DFT results

With MACE-MPA-0 (machine-learned potential), we obtain for a neutral potassium vacancy in K<sub>2</sub>VBr<sub>6</sub> in Fm-3m (vs. pure elements, 36 atoms/cell) a formation energy of 3.61 eV.
Calculations on a neutral scandium vacancy in ScAgZn<sub>2</sub> in F-43m (vs. pure elements, 32 atoms/cell) with HSE (remark: doubtful: it includes the strain energy of another functional's geometry) yield a formation energy of 0.68 eV.
With r²SCAN, we obtain for a neutral N interstitial in Ca4MgSn3 in C2/c (32-atom cell, from the pure elements) (remark: doubtful: it includes the strain energy of another functional's geometry) a formation energy of -0.08 eV.
Calculations on a neutral titanium vacancy in Zr<sub>3</sub>TiO in Pm-3m (vs. pure elements, 35 atoms/cell) with SevenNet-l3i5 (machine-learned potential) yield a formation energy of -0.23 eV.
Calculations on a neutral La vacancy (next to 1 Cu, 3 La and 12 Pd) in La3Pd8Cu in Cm (36-atom cell, from the pure elements) with HSE (remark: doubtful: it includes the strain energy of another functional's geometry) yield a formation energy of 2.41 eV.
With SevenNet-l3i5+D3(BJ) (machine-learned potential), we obtain for a neutral oxygen vacancy (next to 1 Ca, 1 In and 1 Os) in double perovskite Ca<sub>2</sub>OsInO<sub>6</sub> (vs. pure elements, 40 atoms/cell) (remark: not the ground state) a formation energy of 3.82 eV.
Calculations on a neutral gallium antisite on the tin site in Ga<sub>6</sub>AlSn in P4/mmm (vs. pure elements, 32 atoms/cell) with SCAN+rVV10 (remark: doubtful: it includes the strain energy of another functional's geometry) yield a formation energy of -0.12 eV.
Calculations on neutral interstitial lithium in Rb<sub>2</sub>RhF<sub>6</sub> in P-3m1 (vs. pure elements, 27 atoms/cell) with HSE (remark: doubtful: it includes the strain energy of another functional's geometry) yield a formation energy of -3.81 eV.
With DFT-LDA, we obtain for a neutral titanium antisite on the gallium site in Ti<sub>5</sub>Ga<sub>2</sub>C<sub>3</sub> in R-3m (vs. pure elements, 40 atoms/cell) (remark: doubtful: it includes the strain energy of another functional's geometry) a formation energy of 1.53 eV.
With PET-MAD-S 1.6 (machine-learned potential), we obtain for a neutral palladium antisite on the silver site (site 3 of 3) in Pd<sub>3</sub>Ag<sub>5</sub> in Cmmm (supercell of 32 atoms, under silver-rich conditions) a formation energy of 0.23 eV.
Calculations on a neutral strontium vacancy in SrPdF<sub>6</sub> in R-3 (vs. pure elements, 32 atoms/cell) with GGA-PBEsol yield a formation energy of 12.41 eV.
With r2SCAN+SOC, we obtain for a neutral barium vacancy in Ba<sub>2</sub>Ag<sub>4</sub>Bi<sub>3</sub>Sb in P-4m2 (vs. pure elements, 30 atoms/cell) (remark: doubtful: it includes the strain energy of another functional's geometry) a formation energy of 3.80 eV.
Calculations on a neutral Co vacancy in Ru2CoNi3Al6 in P3m1 (48-atom cell, from the pure elements) with optB86b-vdW (remark: doubtful: it includes the strain energy of another functional's geometry) yield a formation energy of 1.31 eV.
With GGA-PBEsol, we obtain for a neutral gallium antisite on the antimony site in Y<sub>8</sub>GaSb<sub>3</sub>Te<sub>4</sub> in R-3m (vs. pure elements, 32 atoms/cell) a formation energy of 1.45 eV.
Calculations on a neutral arsenic vacancy in Ti<sub>2</sub>NAs in R3m (vs. pure elements, 28 atoms/cell) with HSE (remark: doubtful: it includes the strain energy of another functional's geometry) yield a formation energy of 2.50 eV.
With LAK, we obtain for a neutral arsenic vacancy (site 4 of 4) in Al<sub>7</sub>P<sub>3</sub>As<sub>4</sub> in R3m (vs. pure elements, 42 atoms/cell) (remark: doubtful: it includes the strain energy of another functional's geometry) a formation energy of 4.45 eV.